Computed values

SevenNet-l3i5 (machine-learned potential) run on orthorhombic VTiSi4 (No. 38), +2.4% (010) biaxial strain finished: E_strained − E_unstrained = 7.729 meV/atom, direction-averaged in-plane stress σ_ip (positive for tension) = 3.693 GPa
DFT (PBEsol) run on HfGeSi2O8 (I-4m2), -3% biaxial strain in the (001) plane (remark: doubtful) finished: E_strained − E_unstrained = 22.74 meV/atom
r2SCAN meta-GGA run on Mn3Se2 (P4mm), +6.75% shear strain between [100] and [001] (remark: doubtful) finished: E_strained − E_unstrained = 2.501 meV/atom, shearing stress (τ) = 0.603 GPa
PET-OMat-S (machine-learned potential) run on CeOTe (P3m1), -0.8% biaxial strain in the (11-20) plane finished: E_strained − E_unstrained = 0.424 meV/atom, direction-averaged in-plane stress σ_ip (positive for tension) = -0.353 GPa
PET-OMAD-S (machine-learned potential) run on monoclinic Sn2GeSi3N8 (No. 6), shear strain of +0.75% between the [010] and [100] directions finished: E_strained − E_unstrained = 0.117 meV/atom, shearing stress (τ) = 0.366 GPa
DFT-LDA run on rhombohedral ordered HgSe0.5Te0.5 (No. 160), +3% (10-10) biaxial strain finished: E_strained − E_unstrained = 11.03 meV/atom, direction-averaged in-plane stress σ_ip (positive for tension) = 1.943 GPa
SCAN run on monoclinic Ge2Si (No. 12), +0.5% (001) biaxial strain finished: E_strained − E_unstrained = 0.558 meV/atom, direction-averaged in-plane stress σ_ip (positive for tension) = 0.859 GPa
DFT (PBE) run on Zn2GeSiN4 (P21), -3% uniaxial strain along [100], other dimensions held finished: E_strained − E_unstrained = 10.76 meV/atom, uniaxial normal stress (compression negative) = -10.26 GPa
SevenNet-l3i5 (machine-learned potential) run on hcp Cu, +0.75% (10-10) biaxial strain finished: E_strained − E_unstrained = 0.789 meV/atom, direction-averaged in-plane stress σ_ip (positive for tension) = 1.419 GPa
PET-OMat-S (machine-learned potential) run on Ni2Cu3Al5 (P4/mmm), +4.5% shear strain between [001] and [100] finished: E_strained − E_unstrained = 7.369 meV/atom, shearing stress (τ) = 4.107 GPa
PET-OMat-S (machine-learned potential) run on monoclinic NiPtGeSi (No. 6), under biaxial strain of +2% in the (010) plane, other dimensions fixed finished: E_strained − E_unstrained = 11.16 meV/atom, direction-averaged in-plane stress σ_ip (positive for tension) = 5.796 GPa
DFT (PBEsol) run on ZnTe, +2% (001) biaxial strain finished: E_strained − E_unstrained = 3.624 meV/atom
MACE-MPA-0 (machine-learned potential) run on trigonal ordered CdS0.5Se0.5 (No. 156), -2.4% (0001) biaxial strain finished: E_strained − E_unstrained = 7.960 meV/atom, direction-averaged in-plane stress σ_ip (positive for tension) = -1.920 GPa
Stillinger-Weber (force field) run on cubic CdS (No. 216), -1.5% (110) biaxial strain finished: E_strained − E_unstrained = 4.764 meV/atom, direction-averaged in-plane stress σ_ip (positive for tension) = -2.080 GPa
PET-OMAD-S (machine-learned potential) run on tetragonal InAgSe2 (No. 129), under biaxial strain of +3% in the (001) plane, other dimensions fixed finished: E_strained − E_unstrained = 15.56 meV/atom, direction-averaged in-plane stress σ_ip (positive for tension) = 3.561 GPa
DFT (PBEsol) run on Mg2SSe (P-4m2), +1% biaxial strain in the (001) plane finished: E_strained − E_unstrained = 0.632 meV/atom, direction-averaged in-plane stress σ_ip (positive for tension) = 0.410 GPa